Computed values

According to r2SCAN+rVV10, the reaction Si3H8(g) → Si3H7* + H* (dissociative adsorption) at neighbouring atoms of two dimers in one row (bare Si and bare Si) on Si(001)-(2×1):H surface, apart from the reacting sites (2.36 nm² surface cell) has a Si-Si bond length of the newly formed bond in the product of 2.35 Å and a H-Si bond length of the newly formed bond in the product of 1.49 Å.